DFT results

Crystal & Theory & Conduction band offset E_c(MgTe) − E_c(Cd₀.₂₅Mg₀.₇₅S₀.₀₆₂₅Te₀.₉₃₇₅) [eV] & Valence band offset E_v(Cd₀.₂₅Mg₀.₇₅S₀.₀₆₂₅Te₀.₉₃₇₅) − E_v(MgTe) [eV] & Calculated bandgap of Cd₀.₂₅Mg₀.₇₅S₀.₀₆₂₅Te₀.₉₃₇₅ [eV] & Calculated bandgap of MgTe [eV] \\
\hline
interface of Cd₀.₂₅Mg₀.₇₅S₀.₀₆₂₅Te₀.₉₃₇₅ with MgTe grown on CdTe(001) & HSE06 with spin–orbit coupling & 0.380 & 0.191 & 2.36 & 2.93 \\